Calculated properties

C14H14Cl2CoN4 (space group P21)
functional: r2SCAN+rVV10
electron occupation of the 3d subshell per cobalt atom: 7.3
Co 3d-band center vs. VBM (occupied states): -1.98 eV
electron occupation of the 2p subshell per carbon atom: 2.8
C 2p-band center vs. VBM (occupied states): -5.30 eV
electron occupation of the 2p subshell per nitrogen atom: 3.2
N 2p-band center vs. VBM (occupied states): -5.74 eV